langasite-type Ba<sub>3</sub>Ga<sub>3</sub>TaSi<sub>2</sub>O<sub>14</sub>, holes
functional: r2SCAN + spin-orbit coupling
remark: The holes are so heavy that they may hop rather than move in bands, which the calculation assumes
Seebeck coefficient at 600 K and a carrier concentration of 1e+18 cm⁻³: 775 μV K⁻¹
Seebeck coefficient at 600 K and a carrier concentration of 1e+19 cm⁻³: 577 μV K⁻¹
Seebeck coefficient at 600 K and a carrier concentration of 1e+20 cm⁻³: 379 μV K⁻¹
Seebeck coefficient at 600 K and a carrier concentration of 1e+21 cm⁻³: 182 μV K⁻¹

CaSn<sub>4</sub>Se<sub>5</sub> (No. 71), electron carriers
functional: r2SCAN + spin-orbit coupling
remark: The undoped crystal's own electrons and holes change the coefficient by 10 μV/K or more up to 10¹⁸ per cm³ at 300 K, up to 10¹⁹ at 600 K and up to 10²⁰ at 900 K, and the second set's often at heavier doping and lower temperature too. Those values, of which some even have their sign reversed, hang on the gap, and on giving electrons and holes the same relaxation time. r2SCAN usually makes a gap too narrow. HSE06 gives these bands a gap of 0.23 eV
Seebeck coefficient at 600 K and a carrier concentration of 1e+18 cm⁻³: 17 μV K⁻¹
Seebeck coefficient at 600 K and a carrier concentration of 1e+19 cm⁻³: -188 μV K⁻¹
Seebeck coefficient at 600 K and a carrier concentration of 1e+20 cm⁻³: -156 μV K⁻¹
Seebeck coefficient at 600 K and a carrier concentration of 1e+21 cm⁻³: -64 μV K⁻¹

BaZnP<sub>2</sub>O<sub>7</sub> (No. 2), holes
functional: r2SCAN + spin-orbit coupling
remark: The holes are so heavy that they may hop rather than move in bands, which the calculation assumes
Seebeck coefficient at 600 K and a carrier concentration of 1e+18 cm⁻³: 779 μV K⁻¹
Seebeck coefficient at 600 K and a carrier concentration of 1e+19 cm⁻³: 581 μV K⁻¹
Seebeck coefficient at 600 K and a carrier concentration of 1e+20 cm⁻³: 382 μV K⁻¹
Seebeck coefficient at 600 K and a carrier concentration of 1e+21 cm⁻³: 186 μV K⁻¹

Hg2ZnTe3 (Cc), electrons
functional: r2SCAN + spin-orbit coupling
remark: The undoped crystal's own electrons and holes change the coefficient by 10 μV/K or more up to 10¹⁸ per cm³ at 600 K and up to 10¹⁹ at 900 K, and the second set's often at heavier doping and lower temperature too. Those values hang on the gap, and on giving electrons and holes the same relaxation time. r2SCAN usually makes a gap too narrow. HSE06 gives these bands a gap of 0.38 eV
Seebeck coefficient at 600 K and a carrier concentration of 1e+18 cm⁻³: -83 μV K⁻¹
Seebeck coefficient at 600 K and a carrier concentration of 1e+19 cm⁻³: -76 μV K⁻¹

Sr<sub>2</sub>MgWN<sub>4</sub> (No. 59), electron carriers
functional: HSE06 + spin-orbit coupling
Seebeck coefficient at 600 K and a carrier concentration of 1e+18 cm⁻³: -621 μV K⁻¹
Seebeck coefficient at 600 K and a carrier concentration of 1e+19 cm⁻³: -423 μV K⁻¹
Seebeck coefficient at 600 K and a carrier concentration of 1e+20 cm⁻³: -228 μV K⁻¹
Seebeck coefficient at 600 K and a carrier concentration of 1e+21 cm⁻³: -67 μV K⁻¹

Sc2O3 (R-3c), electrons
functional: HSE06 + spin-orbit coupling
Seebeck coefficient at 600 K and a carrier concentration of 1e+18 cm⁻³: -830 μV K⁻¹
Seebeck coefficient at 600 K and a carrier concentration of 1e+19 cm⁻³: -632 μV K⁻¹
Seebeck coefficient at 600 K and a carrier concentration of 1e+20 cm⁻³: -434 μV K⁻¹
Seebeck coefficient at 600 K and a carrier concentration of 1e+21 cm⁻³: -239 μV K⁻¹

Ba6PtS5 (C2/m), electrons
functional: r2SCAN + spin-orbit coupling
Seebeck coefficient at 600 K and a carrier concentration of 1e+18 cm⁻³: -743 μV K⁻¹
Seebeck coefficient at 600 K and a carrier concentration of 1e+19 cm⁻³: -545 μV K⁻¹
Seebeck coefficient at 600 K and a carrier concentration of 1e+20 cm⁻³: -346 μV K⁻¹
Seebeck coefficient at 600 K and a carrier concentration of 1e+21 cm⁻³: -142 μV K⁻¹

TeOF<sub>2</sub> (No. 4), holes
functional: r2SCAN + spin-orbit coupling
Seebeck coefficient at 600 K and a carrier concentration of 1e+18 cm⁻³: 729 μV K⁻¹
Seebeck coefficient at 600 K and a carrier concentration of 1e+19 cm⁻³: 531 μV K⁻¹
Seebeck coefficient at 600 K and a carrier concentration of 1e+20 cm⁻³: 334 μV K⁻¹
Seebeck coefficient at 600 K and a carrier concentration of 1e+21 cm⁻³: 149 μV K⁻¹

BaZn<sub>3</sub>ScGaO<sub>7</sub> (No. 186), electron carriers
functional: r2SCAN + spin-orbit coupling
Seebeck coefficient at 600 K and a carrier concentration of 1e+18 cm⁻³: -448 μV K⁻¹
Seebeck coefficient at 600 K and a carrier concentration of 1e+19 cm⁻³: -255 μV K⁻¹
Seebeck coefficient at 600 K and a carrier concentration of 1e+20 cm⁻³: -94 μV K⁻¹

Mg<sub>2</sub>ZnMoO<sub>6</sub> (No. 146), holes
functional: r2SCAN + spin-orbit coupling
Seebeck coefficient at 600 K and a carrier concentration of 1e+18 cm⁻³: 764 μV K⁻¹
Seebeck coefficient at 600 K and a carrier concentration of 1e+19 cm⁻³: 566 μV K⁻¹
Seebeck coefficient at 600 K and a carrier concentration of 1e+20 cm⁻³: 369 μV K⁻¹
Seebeck coefficient at 600 K and a carrier concentration of 1e+21 cm⁻³: 178 μV K⁻¹

Ca<sub>3</sub>Ge<sub>2</sub>As<sub>4</sub> (No. 14), holes
functional: r2SCAN + spin-orbit coupling
remark: The undoped crystal's own electrons and holes change the coefficient by 10 μV/K or more up to 10¹⁸ per cm³ at 900 K, and the second set's often at heavier doping and lower temperature too. Those values hang on the gap, and on giving electrons and holes the same relaxation time. r2SCAN usually makes a gap too narrow. In the DFT code and without spin-orbit coupling, HSE06 gives these bands a gap of 1.22 eV
Seebeck coefficient at 600 K and a carrier concentration of 1e+18 cm⁻³: 517 μV K⁻¹
Seebeck coefficient at 600 K and a carrier concentration of 1e+19 cm⁻³: 321 μV K⁻¹
Seebeck coefficient at 600 K and a carrier concentration of 1e+20 cm⁻³: 144 μV K⁻¹
Seebeck coefficient at 600 K and a carrier concentration of 1e+21 cm⁻³: 67 μV K⁻¹

CaIn<sub>2</sub>P<sub>2</sub> (No. 194), electron carriers
functional: r2SCAN + spin-orbit coupling
remark: The undoped crystal's own electrons and holes change the coefficient by 10 μV/K or more up to 10¹⁸ per cm³ at 900 K, and the second set's often at heavier doping and lower temperature too. Those values hang on the gap, and on giving electrons and holes the same relaxation time. r2SCAN usually makes a gap too narrow. HSE06 gives these bands a gap of 1.12 eV
Seebeck coefficient at 600 K and a carrier concentration of 1e+18 cm⁻³: -539 μV K⁻¹
Seebeck coefficient at 600 K and a carrier concentration of 1e+19 cm⁻³: -345 μV K⁻¹
Seebeck coefficient at 600 K and a carrier concentration of 1e+20 cm⁻³: -179 μV K⁻¹
Seebeck coefficient at 600 K and a carrier concentration of 1e+21 cm⁻³: -94 μV K⁻¹